compound, case, theory, remark, result
amorphous SiO2 film surface with an areal OH density of 4.1/nm², "reaction O-H* + TiI4 → O-TiI3* + HI, 1.45 nm² of surface per supercell", r2SCAN+rVV10, one patch of a glass that a learned potential made; the slab has a lower form, dTS(H–I) of the bond formed in the reaction 2.01 Å; dTS(Ti–O) of the bond formed in the reaction 1.94 Å; O–H separation at the saddle point for the bond that breaks 1.11 Å; Ti–I separation at the saddle point for the bond that breaks 3.64 Å; lower bound on the imaginary frequency of the transition state 41 cm-1; zero-point energy correction to the transition-state energy relative to the separated reactants -0.08 eV
amorphous Al2O3 with 7.2 OH per nm², "reaction O-H* + HfI4 → O-HfI3* + HI, 1.11 nm² cell", r2SCAN+rVV10, one patch of a glass that a learned potential made; other bonds change too; the slab has a lower form, dTS(H–I) of the bond formed in the reaction 1.73 Å; dTS(Hf–O) of the bond formed in the reaction 1.92 Å; O–H separation at the saddle point for the bond that breaks 1.54 Å; Hf–I separation at the saddle point for the bond that breaks 4.11 Å; lower bound on the imaginary frequency of the transition state 133 cm-1; zero-point energy correction to the transition-state energy relative to the separated reactants -0.08 eV